Calculated properties

Crystal	Symmetry	Case	Theory	Remark	Result
CuV₂O₆(1 0 0)	#122	-	r²SCAN	may be polar	specific surface energy 0.93 J/m2
Ti2RuIr2GeSi	Cc	-	r²SCAN	-	optical dielectric constant calculated with r2SCAN 24.62
BaCuScSe3	Cmcm	-	r²SCAN	-	average volume per atom 24.1 Å³ per atom
LuZrN2	P4/nmm	-	r²SCAN	-	ΔEf -2.00 eV per atom
Sc₄AlZrN₄	#194	-	r²SCAN+rVV10	-	calculated energy band gap 0.00 eV
Hg₂Ta₂O₇ pyrochlore	-	-	r²SCAN+rVV10	-	ΔEf -2.20 eV per atom
In3Al3SiS8	P222	-	r²SCAN+rVV10	-	density ρ 3.36 g/cm^3; energy of cohesion 4.17 eV per atom
Laves phase Mg₂Cu₃Si(11-20)	-	-	r²SCAN	-	vacuum work function 4.24 eV
RbTiTaO5	Pnma	-	HSE06	-	calculated Eg^dir 5.23 eV; calculated band-gap energy (incl. SOC) 5.11 eV; density ρ 5.51 g/cm^3; energy above the lowest-energy combination of other phases 32 meV atom⁻¹
Eu6TeO12	R-3	-	HSE06	-	calculated Eg^dir 3.21 eV
Si₃₉BC₃₉As	#8	-	r²SCAN	-	net magnetic moment μ 0.00 μB per atom
Sr₂CuSF₃	#129	-	HSE06	-	calculated energy band gap 2.98 eV
Sr₄OsN₄	#2	-	r²SCAN	-	average volume per atom 17.9 Å³ per atom
Cs2MgTiO4	Pca21	(012) surface	r²SCAN+rVV10	may be polar	specific surface energy 0.76 J/m2
LuV6S8	P2/c	-	HSE06	-	calculated Eg^dir 1.06 eV
Ni₅InBi₂	#139	-	r²SCAN	-	ΔEf 0.02 eV per atom
Li₂FeO₃	#12	-	r²SCAN+U	-	average volume per atom 8.6 Å³ per atom
ordered Mg₀.₂₅Hg₀.₇₅Te	#215	-	HSE06	-	calculated energy band gap 0.77 eV
AsS2	P21	-	r²SCAN+rVV10	-	net magnetic moment μ 0.00 μB per atom
LiNiAl₂	#225	-	r²SCAN	-	density ρ 3.99 g/cm^3; energy above the lowest-energy combination of other phases -17 meV atom⁻¹; energy of cohesion 3.83 eV per atom; electronic density of states at the Fermi level N(EF) 0.24 per eV per atom
SmAlO3	Pnma	-	HSE06	4f moments left out	net magnetic moment μ 0.00 μB per atom
Li₆MgTe₄	#63	-	r²SCAN+rVV10	-	conduction-band effective mass 0.37 m₀
CaNi₄Sb₂	#140	-	r²SCAN	-	average volume per atom 16.2 Å³ per atom
Ag₉Au₁₇Bi	#44	-	PBEsol	-	modulus of rigidity (G) 32 GPa; Young's modulus (Y) 91 GPa
TiB₄O₂N₄	#2	-	r²SCANh	-	ΔEf -1.90 eV per atom
CaBe₂As₂(0001)	#164	-	r²SCAN+rVV10	-	specific surface energy 0.71 J/m2
Mg₁₁Hg₄SiTe₁₆	#121	-	HSEsol	-	net magnetic moment μ 0.00 μB per atom
SrLaMg₂O₃F₃(0 1 0)	#26	-	r²SCAN	-	specific surface energy 0.96 J/m2
Sr₃Cd₂As₂Se₂	#166	-	r²SCAN+rVV10	-	average volume per atom 27.7 Å³ per atom
Ag2MgGeSe4	I-4	(101) surface	r²SCAN	may be polar	specific surface energy 0.39 J/m2
ZnIn2SnP4	I-42m	-	r²SCAN	-	density ρ 4.62 g/cm^3; energy above the lowest-energy combination of other phases 7 meV atom⁻¹; energy of cohesion 3.20 eV per atom
Zr₅C₄N	#166	-	r²SCAN	-	particle elongation (Gibbs–Wulff construction) 1; Wulff shape flatness 1; dominant facet family's share of the equilibrium crystal shape (ECS) area 99 %; average surface energy of the equilibrium crystal shape 1.66 J/m2; formation energy E_f of 5 nm NPs -1.022 eV per atom; Wulff shape sphericity Ψ 0.81